trigonal Cd3HgS2Se2 (space group P3m1, trigonal), ε_biax = +2% in the (0001) plane, all other strains zero by HSE06 => computed direct band gap 0.825 eV